DFT results

Calculations on ordered Rb0.5Li0.5HBrCl [#5] with HSE06 yield an electron effective mass of 0.44 m_e.
Calculations on ordered InAl0.5Ga0.5Se3 [#1] with r2SCAN yield an electron effective mass of 0.19 m_e.